Simulation summary

## Al₄IrNiLu₂ (#38), superlattice, 1/1 stacking
DFT (r2SCAN) results
mean distance from Ir to its 9 nearest neighbours: 2.667 Å